Calculated properties

Within ωB97X-D3(BJ), the gas-phase transition state en route from OsO4 and SiH2Cl2 to the addition product OsO3(SiH2ClO)Cl (on the singlet surface) is found to have a Si-Cl distance (breaking bond) of 2.29 Å, a Si-Cl Mayer bond order (breaking bond) of 0.73, a Os-Cl distance (forming bond) of 2.67 Å, a Os-Cl Mayer bond order (forming bond) of 0.38, a Si-O distance (forming bond) of 1.89 Å and a Si-O Mayer bond order (forming bond) of 0.60.

the post-reactive complex for InCl3 + Si2Cl6 → In(SiCl3)Cl2 + SiCl4 (silylation, gas phase) (spin-zero state) was studied in ωB97X-D3(BJ), where its Si-Cl distance (bond that the reaction forms) equals 2.06 Å and its Si-Cl Mayer bond order (bond that the reaction forms) equals 1.08.

the gas-phase ligand exchange NiHCl + SiH4 → NiH2 + SiH3Cl was studied in ωB97X-D3(BJ), where its Si-Cl distance (new bond in the second product) equals 2.05 Å, its Si-Cl Mayer bond order (new bond in the second product) equals 1.13 and its Hirshfeld charge on the Si in the second product equals 0.34 e.

Within ωB97X-D3(BJ), the transition state of the gas-phase reaction HfCp2Cl2 + Si(NH2)4 → Hf(NH2)Cp2Cl + SiCl(NH2)3 (singlet path; second reactant: a molecular model of an amino group; surface modeled: silicon nitride) is found to have a Si-Cl distance (forming bond) of 2.12 Å and a Si-Cl Mayer bond order (forming bond) of 0.92.

Within ωB97X-D3(BJ), the reactant complex of the gas-phase protolysis SiHCl2OH + H2O → SiHCl(OH)2 + HCl (singlet) is found to have a Si-Cl distance (bond that the reaction breaks) of 2.05 Å, a Si-Cl Mayer bond order (bond that the reaction breaks) of 1.14, a H-O distance (bond that the reaction breaks) of 0.97 Å, a H-O Mayer bond order (bond that the reaction breaks) of 0.98, a Si-O distance (bond that the reaction forms) of 3.39 Å and a Si-O Mayer bond order (bond that the reaction forms) of 0.05.